- Al2Rh3PdTa2 (I4mm, no. 107): r2SCAN meta-GGA density 11.87 g/cm3, mean nearest-neighbour (NN) spacing 2.621 Å, cell parameter a 4.057 Å, length of lattice vector c 14.13 Å, mean separation ⟨d⟩ between rhodium and its 13 closest neighbors 2.779 Å, mean separation ⟨d⟩ between palladium and its 13 closest neighbors 2.798 Å
- WZrGeSi3 (P4mm, no. 99): PET-OMAD-S (machine-learned potential) (remark: without LO-TO splitting) highest phonon wavenumber at q = 0 (without LO–TO splitting) 344 1/cm
- Ti2Cu2Si2AsP (P4mm): PET-OMat-S (machine-learned potential) bulk modulus B0 123 GPa
- Fe2RuCuSr2Si4 (C222, no. 21): DFT (PBEsol) (remark: doubtful) E_f -0.46 eV atom⁻¹